C2H4N6O2 in C2/c by r²SCAN+rVV10 shifted to the HSE06 gap → refractive index at long wavelengths 1.88, electronic permittivity 3.52, refractive index at 589 nm 2.02, birefringence at long wavelengths 0.318, birefringence at 589 nm 0.426, Abbe number 5.1
CoTiF₆ in R3̄, rhombohedral by r²SCAN+U shifted to the HSE06 gap → refractive index at long wavelengths 1.61, electronic permittivity 2.60, refractive index at 589 nm 1.64, birefringence at long wavelengths 0.004, birefringence at 589 nm 0.005, Abbe number 27
Rb₂MgThSe₄ in P2/m, monoclinic by r²SCAN+rVV10 shifted to the HSE06 gap → refractive index at long wavelengths 2.26, electronic permittivity 5.11, refractive index at 589 nm 2.40, birefringence at long wavelengths 0.110, birefringence at 589 nm 0.152, onset of direct absorption at 1 per μm 3.21 eV
Ba₃Po₂Se in P3̄m1, trigonal by r²SCAN shifted to the HSE06 gap + spin-orbit coupling → refractive index at long wavelengths 2.44, electronic permittivity 5.96, refractive index at 589 nm 2.88, birefringence at long wavelengths 0.012, birefringence at 589 nm 0.012, onset of direct absorption at 1 per μm 1.97 eV
Cd₃In₂S₆ in R3, rhombohedral by r²SCAN+rVV10 shifted to the HSE06 gap → refractive index at long wavelengths 2.31, electronic permittivity 5.32, refractive index at 589 nm 2.48, birefringence at long wavelengths 0.020, birefringence at 589 nm 0.043, onset of direct absorption at 1 per μm 2.34 eV
RaSi(PO₄)₂ in C2/m, monoclinic by r²SCAN shifted to the HSE06 gap → refractive index at long wavelengths 1.64, electronic permittivity 2.70, refractive index at 589 nm 1.65, birefringence at long wavelengths 0.024, birefringence at 589 nm 0.025, Abbe number 88
BeSiAsP in Cc, monoclinic by r²SCAN shifted to the HSE06 gap → refractive index at long wavelengths 2.99, electronic permittivity 8.93, refractive index at 589 nm 3.24, birefringence at long wavelengths 0.035, birefringence at 589 nm 0.053, onset of direct absorption at 1 per μm 2.98 eV
Cd₂ZrF₈·6H₂O in C2/c, monoclinic by r²SCAN+rVV10 shifted to the HSE06 gap → refractive index at long wavelengths 1.51, electronic permittivity 2.29, refractive index at 589 nm 1.52, birefringence at long wavelengths 0.011, birefringence at 589 nm 0.011, Abbe number 81